DFT results

AgCa in P4/mmm, no. 123 by PW91 (remark: doubtful: it includes the strain energy of another functional's geometry) → energy of mixing from Ca and Ag in the Fm-3m structure -336.3 meV/atom